DFT results

Compound & Space group & System & Theory & Remark & Result \\
\hline
diamond cubic Si & Fd-3m & Au on Si's site next to interstitial Li, charge 0, spin 1, about C3v symmetry, nucleus: Si with 4 Si at 2.33 to 2.36 Å, 3.8 Å from the atom with the most spin, mean of 3 alike & PBEsol on HSE06 geometries & the ground state is unsure & Voronoi spin population of the atom 0.024 electrons \\
monoclinic HfO$_{2}$ & - & Sn-S pair (Sn$_{Hf}$–S$_{O}$), charge +1, spin 1/2, on the O site with 3 Hf at a mean 2.08 Å, about C1 symmetry, nucleus: Hf with 6 O at 2.06 to 2.18 Å and 1 S at 2.48 Å, 2.48 Å from the atom with the most spin & r2SCAN on HSE06 geometries & this charge is never the stable one & Voronoi spin population of the atom -0.003 electrons \\
4H-SiC & - & Si vacancy neighboring vanadium on the Si site, 4H polytype, charge -2, spin 1/2, on the hexagonal site of Si and the quasi-cubic site of Si, about C1 symmetry, nucleus: Si with 4 C at 1.83 to 1.91 Å, 1.83 Å from the atom with the most spin, the higher in isotropic coupling's size of 2 such & r2SCAN on HSE06 geometries & the ground state is unsure & Voronoi spin population of the atom 0.006 electrons \\
GaN & - & F-Mn pair (F$_{i}$–Mn$_{Ga}$), charge +2, spin 1/2, about Cs symmetry, nucleus: F with 2 Ga at 1.91 Å and 1 N at 2.04 Å, part of the defect, 3.1 Å from the atom with the most spin & PBEsol on HSE06 geometries & may be spin-contaminated & Voronoi spin population of the atom -0.015 electrons \\
cubic GaP & - & Tc on Ga's site, charge -1, spin 1/2, about C3v symmetry, nucleus: P with 1 Tc at 2.33 Å and 3 Ga at 2.34 Å, 2.33 Å from the atom with the most spin & DD-PBE0 on HSE06 geometries & - & Voronoi spin population of the atom 0.075 electrons \\
Si$_{2}$N$_{2}$O & Cmc2$_{1}$, orthorhombic & Co on the Si site (Co$_{Si}$), charge -2, spin 3/2, about C1 symmetry, nucleus: N with 2 Si at 1.65 Å and 1 Co at 1.96 Å, 1.96 Å from the atom with the most spin, the lower in isotropic coupling's size of 2 such & r2SCAN on HSE06 geometries & - & Voronoi spin population of the atom 0.073 electrons \\
zinc-blende GaAs & F-43m & interstitial Ti, charge +2, spin 1, about C3v symmetry, nucleus: Ti with 4 Ga at 2.66 to 2.71 Å and 6 As at 2.79 to 2.87 Å, part of the defect and with the most spin & PBEsol on HSE06 geometries & - & Voronoi spin population of the atom 1.436 electrons \\
Ge & - & H interstitial defect (H$_{i}$), at the measured lattice, charge 0, spin 1/2, about D3d symmetry, nucleus: Ge with 4 Ge at 2.45 Å, 6.95 Å from the atom with the most spin, mean of 6 alike & HSE06 hybrid DFT & this charge is never the stable one; probably depends on the cell's size & Voronoi spin population of the atom 0.002 electrons; l = 0 projected spin population in the atom's PAW sphere 0.001 electrons \\
monoclinic Ga$_{2}$O$_{3}$ & - & Cd on the Ga site (Cd$_{Ga}$), charge 0, spin 1/2, on the Ga site with 6 O at a mean 2.00 Å, about C1 symmetry, nucleus: Cd with 6 O at 2.11 to 2.26 Å, part of the defect, 2.17 Å from the atom with the most spin & DD-PBE0 on HSE06 geometries & - & Voronoi spin population of the atom 0.101 electrons \\
α-Al2O3 & R-3c & Ga on Al's site next to Si on Al's site, charge 0, spin 1/2, about C3 symmetry, nucleus: Si with 6 O at 1.81 to 1.82 Å, part of the defect, 2.9 Å from the atom with the most spin & DD-PBE0 on HSE06 geometries & this charge is never the stable one & Voronoi spin population of the atom -0.001 electrons \\
hexagonal La$_{2}$O$_{3}$ & P$\bar{3}$m1, trigonal & Zr-N pair (Zr$_{La}$–N$_{O}$), charge +1, spin 1/2, on the O site with 6 La at a mean 2.73 Å, about C1 symmetry, nucleus: La with 6 O at 2.35 to 2.72 Å and 1 N at 2.76 Å, 2.76 Å from the atom with the most spin & DD-PBE0 on HSE06 geometries & this charge is never the stable one & Voronoi spin population of the atom -0.002 electrons \\
zircon (ZrSiO$_{4}$) & - & H-vacancy pair (H$_{i}$–V$_{O}$), charge -2, spin 1/2, about C1 symmetry, nucleus: Si with 3 O at 1.70 to 1.72 Å, 2.75 Å from the atom with the most spin & DD-PBE0 on HSE06 geometries & - & Voronoi spin population of the atom 0.056 electrons \\
zinc-blende SiGe & F-43m & Mn on Si's site, an ordered alloy, charge -2, spin 5/2, about Td symmetry, nucleus: Si with 4 Ge at 2.37 to 2.41 Å, 3.94 Å from the atom with the most spin, mean of 12 alike & HSE06 hybrid DFT & - & Voronoi spin population of the atom 0.014 electrons; l = 0 projected spin population in the atom's PAW sphere 0.003 electrons; integrated p spin density inside the atomic PAW sphere 0.003 electrons; d-projected spin magnetization within the atom's PAW sphere 0.001 electrons \\
beta-Si$_{3}$N$_{4}$ & - & Rh on the Si site (Rh$_{Si}$), charge 0, spin 1/2, about Cs symmetry, nucleus: Si with 4 N at 1.71 to 1.72 Å, 3.11 Å from the atom with the most spin & PBEsol on HSE06 geometries & - & Voronoi spin population of the atom 0.007 electrons \\
HfSiO$_{4}$ & I4$_{1}$/amd, tetragonal & La-La pair (La$_{Hf}$–La$_{Hf}$), charge -1, spin 1/2, about C2h symmetry, nucleus: Hf with 8 O at 2.07 to 2.33 Å, 4.51 Å from the atom with the most spin, mean of 2 alike & PBEsol on HSE06 geometries & - & Voronoi spin population of the atom -0.002 electrons \\
bixbyite In$_{2}$O$_{3}$ & Ia$\bar{3}$, cubic & Co on the In site (Co$_{In}$), charge -1, spin 3/2, on the In site with 6 O at a mean 2.19 Å, about C2 symmetry, nucleus: In with 6 O at 2.15 to 2.24 Å, 3.32 Å from the atom with the most spin, mean of 2 alike & r2SCAN on HSE06 geometries & - & Voronoi spin population of the atom -0.001 electrons \\
InP & - & In on the P site (In$_{P}$), charge +2, spin 1, about C3v symmetry, nucleus: P with 4 In at 2.54 to 2.55 Å, 8.39 Å from the atom with the most spin, mean of 6 alike & r2SCAN on HSE06 geometries & the ground state is unsure & Voronoi spin population of the atom 0.016 electrons \\
rutile SnO$_{2}$ & - & Zn-Ga pair (Zn$_{Sn}$–Ga$_{Sn}$), charge -2, spin 1/2, about Cs symmetry, nucleus: Sn with 6 O at 2.06 to 2.07 Å, 4.82 Å from the atom with the most spin, mean of 2 alike & DD-PBE0 on HSE06 geometries & - & Voronoi spin population of the atom 0.000 electrons \\
HfZrO$_{4}$ & Pc, monoclinic & Au on the Hf site (Au$_{Hf}$), polar orthorhombic phase, Hf and Zr in alternate (001) planes, charge 0, spin 1/2, about C1 symmetry, nucleus: Zr with 7 O at 2.02 to 2.26 Å, 2.13 Å from the atom with the most spin & r2SCAN on HSE06 geometries & - & Voronoi spin population of the atom -0.006 electrons \\
InGaZnO$_{4}$ & P2/m, monoclinic & F interstitial defect (F$_{i}$), Ga and Zn ordered in rows, charge +2, spin 3/2, about Cs symmetry, nucleus: In with 6 O at 2.14 to 2.25 Å, 7.38 Å from the atom with the most spin, mean of 2 alike & HSE06 hybrid DFT & - & Voronoi spin population of the atom -0.001 electrons \\
alpha-quartz SiO$_{2}$ & P3$_{2}$21, trigonal & Li-Zr pair (Li$_{i}$–Zr$_{Si}$), charge 0, spin 1/2, about C2 symmetry, nucleus: Si with 4 O at 1.59 to 1.62 Å, 3.2 Å from the atom with the most spin, mean of 2 alike & DD-PBE0 on HSE06 geometries & - & Voronoi spin population of the atom 0.003 electrons \\
monoclinic ZrO2 & P21/c & N on O's site next to interstitial F, charge -1, spin 1/2, on the O site with 3 Zr at a mean 2.09 Å, about C1 symmetry, nucleus: F with 1 N at 2.16 Å, 3 Zr at 2.23 to 2.54 Å and 3 O at 2.36 to 2.47 Å, part of the defect, 2.16 Å from the atom with the most spin & PBEsol on HSE06 geometries & this charge is never the stable one & Voronoi spin population of the atom 0.095 electrons \\
h-BN & - & vacancy-Si pair (V$_{B}$–Si$_{B}$), at the measured lattice, charge -1, spin 1/2, about C1 symmetry, nucleus: Si with 4 N at 1.64 to 1.92 Å, part of the defect, 4.01 Å from the atom with the most spin & DD-PBE0 on HSE06 geometries & - & Voronoi spin population of the atom 0.002 electrons \\
C & Fd-3m & B on C's site next to Be on C's site, charge 0, spin 1/2, about Cs symmetry, nucleus: C with 4 C at 1.52 to 1.56 Å, 1.52 Å from the atom with the most spin & r2SCAN on HSE06 geometries & probably depends on the cell's size & Voronoi spin population of the atom 0.010 electrons \\